a calculation of effective masses (r2SCAN on HSE06's structure, without spin-orbit coupling) run on α-Ge3N4 finished: energy separation between the highest and second-highest valence bands at the VBM k-point = 0.55 eV
a calculation of effective masses (r2SCAN on HSE06's structure, without spin-orbit coupling) run on BN (space group P63mc) finished: energy separation between the highest and second-highest valence bands at the VBM k-point = 0.00 eV
r2SCAN run on Ti11Zr3Ag2Sr16O48 (space group P1) finished: energy separation between the highest and second-highest valence bands at the VBM k-point = 0.49 eV, minimum splitting between the top two valence bands near the VBM = 0.28 eV, splitting between the spin-up and spin-down valence band maxima = 0.00 eV